Calculated properties

We ran ωB97M-V/C-PCM//B3LYP-D4 with no outer waters on ReO$_3$(OH)(H$_2$O) + H$_3$PO$_4$ = ReO$_3$(H$_2$PO$_4$)(H$_2$O)$_2$ (aqueous) (ligand, in any protonation state: phosphate) (remark: not checked against measurements, and ωB97M-V/SMD's mean absolute error on binding constants is 9.3 log units) and found that its logarithmic equilibrium constant log K at 25 °C is -0.4.
We ran PBE0-D3(BJ)/SMD//B3LYP-D4 with no outer waters on the aqueous equilibrium [TaO(OH)3(H2O)2] + C6H9N3O2 ⇌ [TaO(C6H8N3O2)(OH)2] + 3 H2O (ligand, in any protonation state: L-histidinate) (remark: not checked against measurements, and ωB97M-V/SMD's mean absolute error on binding constants is 9.3 log units) and found that its logarithmic equilibrium constant log K at 25 °C is 10.3.
We ran LC-ωPBE-D3(BJ)/SMD//B3LYP-D4 with no outer waters on the reaction [MoO$_3$(C$_3$H$_2$O$_4$)(H$_2$O)]²⁻ + C$_3$H$_4$O$_4$ ⇌ [MoO$_2$(C$_3$H$_2$O$_4$)(C$_3$H$_3$O$_4$)(OH)]²⁻ + H$_2$O in aqueous solution (ligand, in any protonation state: malonate) (remark: not checked against measurements, and ωB97M-V/SMD's mean absolute error on binding constants is 9.3 log units) and found that its logarithmic equilibrium constant log K at 25 °C is 6.1.
We ran LC-ωPBE-D3(BJ)/SMD//B3LYP-D4 with no outer waters on Hf(OH)$_4$(H$_2$O)$_2$ + C$_6$H$_9$NO$_6$ = Hf(C$_6$H$_6$NO$_6$)(OH)(H$_2$O)$_3$ + 2 H$_2$O (aqueous) (ligand, in any protonation state: nitrilotriacetate) (remark: not checked against measurements, and ωB97M-V/SMD's mean absolute error on binding constants is 9.3 log units) and found that its logarithmic equilibrium constant log K at 25 °C is 22.2.
We ran PBE0-D3(BJ)/SMD//B3LYP-D4 with 12 explicit outer waters on the reaction [WO$_3$(C$_2$H$_4$NO$_2$)(OH)]²⁻ + C$_2$H$_5$NO$_2$ ⇌ [WO$_3$(C$_2$H$_4$NO$_2$)$_2$]²⁻ + H$_2$O in aqueous solution (ligand, in any protonation state: glycinate) (remark: not checked against measurements, and ωB97M-V/SMD's mean absolute error on binding constants is 2.5 log units) and found that its logarithmic equilibrium constant log K at 25 °C is -0.7.
When the aqueous equilibrium [MoO$_3$(OH)]⁻ + C$_4$H$_6$O$_5$ ⇌ [MoO$_2$(C$_4$H$_4$O$_5$)(OH)(H$_2$O)]⁻ (ligand, in any protonation state: L-malate) is calculated with r2SCAN-D4/SMD//B3LYP-D4 with 12 explicit outer waters (remark: not checked against measurements, and ωB97M-V/SMD's mean absolute error on binding constants is 2.5 log units), the logarithmic equilibrium constant log K at 25 °C is 2.4.
When the aqueous equilibrium [HfF3(OH)(H2O)2] + HF + H2O ⇌ [HfF4(H2O)4] is calculated with r2SCAN-D4/SMD//B3LYP-D4 with no outer waters (remark: not checked against measurements, and ωB97M-V/SMD's mean absolute error on binding constants is 9.3 log units), the logarithmic equilibrium constant log K at 25 °C is 6.5.
We ran r2SCAN-D4/SMD//B3LYP-D4 with no outer waters on Hf(OH)$_4$(H$_2$O)$_2$ + C$_4$H$_6$O$_5$ = Hf(C$_4$H$_3$O$_5$)(OH)(H$_2$O)$_3$ + 2 H$_2$O (aqueous) (ligand, in any protonation state: L-malate) (remark: not checked against measurements, and ωB97M-V/SMD's mean absolute error on binding constants is 9.3 log units) and found that its logarithmic equilibrium constant log K at 25 °C is 8.9.
When the aqueous equilibrium [MoO(OH)4]⁻ + HF ⇌ [MoOF(OH)3(H2O)]⁻ is calculated with ωB97M-V/SMD//B3LYP-D4 with no outer waters (remark: not checked against measurements, and ωB97M-V/SMD's mean absolute error on binding constants is 9.3 log units), the logarithmic equilibrium constant log K at 25 °C is 5.7 and the ΔG° of reaction at 25 °C is -32.5 kJ mol⁻¹.
We ran ωB97M-V/SMD//B3LYP-D4 with 12 explicit outer waters plus a DLPNO-CCSD(T) correction found without them on the reaction [WO$_2$(HPO$_4$)(OH)(H$_2$O)$_2$]⁻ + H$_3$PO$_4$ ⇌ [WO$_2$(H$_2$PO$_4$)$_2$(OH)(H$_2$O)]⁻ + H$_2$O in aqueous solution (ligand, in any protonation state: phosphate) (remark: not checked against measurements, and ωB97M-V/SMD's mean absolute error on binding constants is 2.5 log units) and found that its logarithmic equilibrium constant log K at 25 °C is -1.4.
We ran PBE0-D3(BJ)/SMD//B3LYP-D4 with no outer waters on the aqueous equilibrium [MoO3(OH)]⁻ + C6H6O3 ⇌ [MoO3(C6H5O3)(H2O)]⁻ (ligand, in any protonation state: maltolate) (remark: not checked against measurements, and ωB97M-V/SMD's mean absolute error on binding constants is 9.3 log units) and found that its logarithmic equilibrium constant log K at 25 °C is -2.2.
When the reaction of [TaO(OH)$_4$(H$_2$O)]⁻ with C$_9$H$_7$NO in water to give [TaO(C$_9$H$_6$NO)(OH)$_3$]⁻ and 2 H$_2$O (ligand, in any protonation state: 8-hydroxyquinolinate) is calculated with PBE0-D3(BJ)/SMD//B3LYP-D4 with no outer waters (remark: not checked against measurements, and ωB97M-V/SMD's mean absolute error on binding constants is 9.3 log units), the logarithmic equilibrium constant log K at 25 °C is 7.7.
We ran PBE0-D3(BJ)/SMD//B3LYP-D4 with 12 explicit outer waters on the reaction of [Ge(C$_3$H$_2$O$_4$)(OH)$_4$]²⁻ with C$_3$H$_4$O$_4$ in water to give [Ge(C$_3$H$_2$O$_4$)$_2$(OH)$_2$]²⁻ plus 2 H$_2$O (ligand, in any protonation state: malonate) (remark: not checked against measurements, and ωB97M-V/SMD's mean absolute error on binding constants is 2.5 log units; a species often fell apart among outer waters) and found that its logarithmic equilibrium constant log K at 25 °C is 8.5.
When Zr(OH)$_4$(H$_2$O)$_2$ + C$_6$H$_9$NO$_6$ = Zr(C$_6$H$_6$NO$_6$)(OH)(H$_2$O)$_3$ + 2 H$_2$O (aqueous) (ligand, in any protonation state: nitrilotriacetate) is calculated with r2SCAN-D4/SMD//B3LYP-D4 with no outer waters (remark: not checked against measurements, and ωB97M-V/SMD's mean absolute error on binding constants is 9.3 log units), the logarithmic equilibrium constant log K at 25 °C is 20.3.
When the reaction of [Ge(OH)$_5$]⁻ with C$_2$H$_6$O$_2$ in water to give [Ge(C$_2$H$_4$O$_2$)(OH)$_3$]⁻ and 2 H$_2$O (ligand, in any protonation state: ethylene glycol) is calculated with ωB97M-V/SMD//B3LYP-D4 with no outer waters (remark: not checked against measurements, and ωB97M-V/SMD's mean absolute error on binding constants is 9.3 log units), the logarithmic equilibrium constant log K at 25 °C is 3.1 and the ΔG° of reaction at 25 °C is -17.5 kJ mol⁻¹.
When the aqueous equilibrium [Sb(OH)4]⁻ + C6H8O7 ⇌ [Sb(C6H4O7)(H2O)2]⁻ + 2 H2O (ligand, in any protonation state: citrate) is calculated with ωB97M-V/SMD//B3LYP-D4 with 12 explicit outer waters (remark: not checked against measurements, and ωB97M-V/SMD's mean absolute error on binding constants is 2.5 log units), the logarithmic equilibrium constant log K at 25 °C is 12.3 and the ΔG° of reaction at 25 °C is -70.2 kJ mol⁻¹.
When the aqueous equilibrium [Hf(OH)2(H2O)6]²⁺ + C3H6O3 ⇌ [Hf(C3H4O3)(H2O)6]²⁺ + 2 H2O (ligand, in any protonation state: L-lactate) is calculated with PBE0-D3(BJ)/SMD//B3LYP-D4 with 12 explicit outer waters (remark: not checked against measurements, and ωB97M-V/SMD's mean absolute error on binding constants is 2.5 log units), the logarithmic equilibrium constant log K at 25 °C is 9.7.
When the reaction [SiO$_2$(OH)$_2$]²⁻ + C$_9$H$_7$NO ⇌ [SiO$_2$(C$_9$H$_6$NO)(OH)]²⁻ + H$_2$O in aqueous solution (ligand, in any protonation state: 8-hydroxyquinolinate) is calculated with PBE0-D3(BJ)/SMD//B3LYP-D4 with no outer waters (remark: not checked against measurements, and ωB97M-V/SMD's mean absolute error on binding constants is 9.3 log units), the logarithmic equilibrium constant log K at 25 °C is -2.6.
We ran PBE0-D3(BJ)/SMD//B3LYP-D4 with 12 explicit outer waters on MoO(OH)$_3$(H$_2$O) + H$_3$PO$_4$ = MoO(H$_2$PO$_4$)(OH)$_2$(H$_2$O)$_2$ (aqueous) (ligand, in any protonation state: phosphate) (remark: not checked against measurements, and ωB97M-V/SMD's mean absolute error on binding constants is 2.5 log units) and found that its logarithmic equilibrium constant log K at 25 °C is 2.1.
We ran r2SCAN-D4/SMD//B3LYP-D4 with no outer waters on Ge(OH)$_4$ + C$_6$H$_5$NO$_2$ = Ge(C$_6$H$_4$NO$_2$)(OH)$_3$(H$_2$O) (aqueous) (ligand, in any protonation state: picolinate) (remark: not checked against measurements, and ωB97M-V/SMD's mean absolute error on binding constants is 9.3 log units) and found that its logarithmic equilibrium constant log K at 25 °C is -1.1.
When the ligand-exchange equilibrium [ReO$_3$(OH)(H$_2$O)] + C$_2$H$_4$O$_2$ ⇌ [ReO$_3$(C$_2$H$_4$O$_2$)(OH)] + H$_2$O in water (ligand, in any protonation state: acetate) is calculated with ωB97M-V/SMD//B3LYP-D4 with 12 explicit outer waters plus a DLPNO-CCSD(T) correction found without them (remark: not checked against measurements, and ωB97M-V/SMD's mean absolute error on binding constants is 2.5 log units; a species may have a lower form), the logarithmic equilibrium constant log K at 25 °C is -2.2.
When TaO(OH)$_3$(H$_2$O)$_2$ + C$_6$H$_9$NO$_6$ = Ta(C$_6$H$_6$NO$_6$)(OH)$_2$(H$_2$O) + 3 H$_2$O (aqueous) (ligand, in any protonation state: nitrilotriacetate) is calculated with PBE0-D3(BJ)/SMD//B3LYP-D4 with 12 explicit outer waters (remark: not checked against measurements, and ωB97M-V/SMD's mean absolute error on binding constants is 2.5 log units; a structure keeps a stray imaginary mode), the logarithmic equilibrium constant log K at 25 °C is 11.5.
When the reaction of [TiO(OH)$_4$]²⁻ with C$_4$H$_6$O$_5$ in water to give [Ti(C$_4$H$_3$O$_5$)(OH)$_3$]²⁻ plus 2 H$_2$O (ligand, in any protonation state: L-malate) is calculated with ωB97M-V/SMD//B3LYP-D4 with 12 explicit outer waters (remark: not checked against measurements, and ωB97M-V/SMD's mean absolute error on binding constants is 2.5 log units), the logarithmic equilibrium constant log K at 25 °C is 15.6 and the ΔG° of reaction at 25 °C is -88.8 kJ mol⁻¹.
We ran PBE0-D3(BJ)/SMD//B3LYP-D4 with no outer waters on the reaction [MoO$_2$(C$_6$H$_4$O$_2$)(OH)(H$_2$O)]⁻ + C$_6$H$_6$O$_2$ ⇌ [MoO$_2$(C$_6$H$_4$O$_2$)(C$_6$H$_5$O$_2$)(H$_2$O)]⁻ + H$_2$O in aqueous solution (ligand, in any protonation state: catecholate) (remark: not checked against measurements, and ωB97M-V/SMD's mean absolute error on binding constants is 9.3 log units) and found that its logarithmic equilibrium constant log K at 25 °C is 0.8.